- monoclinic hafnium oxide (space group No. 14), nearest-neighbor F_O–Y_Hf pair: HSE06 total magnetisation (charge state +1) 1 μB, total magnetisation (charge state 0) 0 μB, total magnetisation (charge state -1) 1 μB
- AgIn5Se8 (space group P-42m), Se on In's site, site 4m at 0 0.5 0.25: HSE06 (1+/0) level relative to the valence band maximum 0.23 eV, (1+/0) level's depth below the conduction band minimum 0.95 eV, (0/1−) level relative to the valence band maximum 0.62 eV, (0/1−) level's depth below the conduction band minimum 0.56 eV
- SrTeO4 (strontium tellurate) (space group No. 60), point defect V_O, defect on 8d at 0.21, 0.33, 0.13, under the growth conditions where it forms most easily: r2SCAN with HSE06 band edges (remark: further charges may be stable) defect formation energy at the valence band maximum (q = +2) -2.20 eV, defect formation energy at the valence band maximum (q = +1) -0.72 eV, defect formation energy at the valence band maximum (q = 0) 0.98 eV
- C11H10Cu2I2N2S (space group No. 2), point defect V_I, 2i site at (0.4, 0.23, 0.56), in equilibrium with the host's decomposition products: r2SCAN+rVV10 with HSE06 band edges (remark: further charges may be stable) ΔH_f (E_F = E_VBM + E_g/2) 1.54 eV
- huntite-type holmium aluminum borate, point defect N_O, site 9e, (x, y, z) = (0.59, 0, 0.5), μ limit with the lowest defect E_form: r2SCAN with HSE06 band edges (remark: further charges may be stable) ΔH_f (E_F = E_VBM + E_g/2) 2.02 eV
- MgCuAs (space group No. 129), (100) facet, terminated by MgCuAs over MgCuAs, from the bulk band edges: r2SCAN electron affinity χ 3.89 eV
- BaIn4 (space group I4/mmm), (101) surface, ending in half a plane of Ba over In: r2SCAN azimuthally averaged tensile surface stress 0.7 N/m
- Mg3WO6 (space group No. 148), point defect H_i: HSE06 (1+/0) level relative to the valence band maximum 4.07 eV, (1+/0) level's depth below the conduction band minimum 0.74 eV, (0/1−) level relative to the valence band maximum 4.30 eV, (0/1−) level's depth below the conduction band minimum 0.51 eV
- Gd2GeO5 (space group No. 62), (001) facet, terminated by O over Gd: r2SCAN outward relaxation of surface O atoms relative to the slab center 0.03 Å
- chalcopyrite magnesium silicon phosphide (space group No. 122), point defect As_Si: HSE06 (1+/0) level relative to the valence band maximum 1.76 eV, (1+/0) level's depth below the conduction band minimum 0.25 eV
- Dy2Al3Si2 (space group C2/m), (11-2) surface, ending in Si over Dy2Al3: r2SCAN work function 3.84 eV
- ordered Mg0.25Cd0.75S (space group No. 215), point defect V_S: HSE06 (2+/0) level relative to the valence band maximum 1.50 eV, (2+/0) level's depth below the conduction band minimum 1.19 eV
- Sr2GaSiP (space group No. 11), point defect Si_P: r2SCAN+rVV10 with HSE06 band edges (remark: further charges may be stable) unpaired electron count at charge +1 0.00, unpaired electron count at charge 0 1
- Mg3HgSe4 (space group P-43m), Li on Mg's site, in the growth that favours it most: r2SCAN+rVV10 with HSE06 band edges ΔH_f (E_F = E_VBM + E_g/2) 0.49 eV
- ordered Mg0.5Zn0.5Se (space group No. 160), point defect Se_i: r2SCAN+rVV10 with HSE06 band edges (2+/1+) level relative to the valence band maximum 0.08 eV, (2+/1+) level's depth below the conduction band minimum 2.68 eV, (1+/0) level relative to the valence band maximum 0.53 eV, (1+/0) level's depth below the conduction band minimum 2.24 eV
- KNa2BO3 (space group Pmmn), F on O's site, site 2b at 0.25 0.75 0.96, in the growth that favours it most: r2SCAN with HSE06 band edges ΔH_f (E_F = E_VBM + E_g/2) 0.77 eV
- CsNaTiO3 (space group No. 63), point defect V_Na: r2SCAN with HSE06 band edges (remark: further charges may be stable) unpaired electron count at charge 0 1, unpaired electron count at charge -1 0.00
- Fe5Ge (space group No. 164), (10-11) facet, terminated by a half-occupied layer of Fe over Fe2Ge: r2SCAN on-site magnetic moment μ of the outermost Fe atoms 2.96 μB
- CuHg2AlTe4 (space group No. 31), point defect Fe_Cu, in the growth environment that most promotes this defect: r2SCAN+rVV10 with HSE06 band edges defect formation energy at the valence band maximum (q = +2) 0.35 eV, defect formation energy at the valence band maximum (q = +1) 0.16 eV, defect formation energy at the valence band maximum (q = 0) 0.83 eV, defect formation energy at the valence band maximum (q = -1) 2.50 eV
- La2Mn2O3Se2 (space group No. 139), (103) facet, terminated by a half-occupied layer of MnO over Se: r2SCAN outward relaxation of surface O atoms relative to the slab center -0.40 Å, outward relaxation of surface Mn atoms relative to the slab center -0.31 Å
- θ-alumina (space group No. 12), (20-1) facet, terminated by Al over O, from the bulk band edges: r2SCAN ionisation energy 8.30 eV
- TiGeO4 (space group No. 65), point defect Nd_Ti: HSE06 (remark: 4f levels left out) (1+/1−) level relative to the valence band maximum 0.59 eV, (1+/1−) level's depth below the conduction band minimum 2.31 eV
- Ba3V2O8 (space group R-3m), (10-11) surface, ending in half a plane of Ba over Ba and O, from the bulk band edges: r2SCAN electron affinity χ 0.68 eV
- ordered Mg0.2Hg0.8S (space group No. 119), (100) facet, terminated by MgHg4S5 over MgHg4S5: r2SCAN+rVV10 azimuthally averaged tensile surface stress 0.2 N/m